| Crystal | Space group | Case | Theory | c44 [GPa] | Poisson's ratio (Voigt–Reuss–Hill average) | vL (polycrystal) [km s⁻¹] | Polycrystalline transverse sound velocity [km s⁻¹] | Elastic Debye temperature θD [K] |
|---|---|---|---|---|---|---|---|---|
| LiVRhTl | F-43m, #216 | lattice fixed to that of LiTaRhTl | vdW-DF-C09 | 15.16 | 0.419 | 3.672 | 1.373 | 184.4 |
| La2Pt2In | P4/mbm, #127 | - | DFT-PBEsol | 42.21 | 0.341 | 3.555 | 1.747 | 202.9 |
| RbAgSiF6 | P312, #149 | - | SevenNet-0+D3(BJ) (machine-learned potential) | 11.71 | 0.382 | 2.924 | 1.276 | 166.2 |
| Sc5Ag4Cd | P4/mmm | - | DFT (r2SCAN) | 50.46 | 0.312 | 4.600 | 2.402 | 293.2 |
| Nb2MoGe2 | P4/mbm, #127 | - | PET-OMAD-S (machine-learned potential) | 112.5 | 0.288 | 5.865 | 3.198 | 422.3 |
| CdHg4Se5 | I-4, #82 | - | vdW-DF2 | 15.83 | 0.363 | 2.719 | 1.260 | 130.8 |
| Ni2Mo2AgCu3 | P4mm, #99 | - | PET-OMat-S (machine-learned potential) | 87.69 | 0.327 | 5.100 | 2.585 | 364.7 |
| Ba6NiAu | P-31c, #163 | lattice fixed to that of Ba6NiCu | PET-OMat-S (machine-learned potential) | 7.21 | 0.271 | 2.263 | 1.269 | 114.2 |
| UPtGa | P-62m, #189 | - | SevenNet-l3i5 (machine-learned potential) | 33.15 | 0.383 | 3.411 | 1.483 | 184.8 |
| Ti2Pt8Zn3InGa2 | I4/mmm, #139 | - | PET-OMat-S (machine-learned potential) | 39.65 | 0.356 | 4.134 | 1.954 | 262.7 |
| V3CoNi3Si5 | R3m, #160 | - | MACE-MPA-0 (machine-learned potential) | 49.84 | 0.345 | 6.123 | 2.980 | 418.4 |
| SrAg6Si2 | P4/mmm, #123 | - | PET-OMAD-S (machine-learned potential) | 50.28 | 0.344 | 4.028 | 1.964 | 249.4 |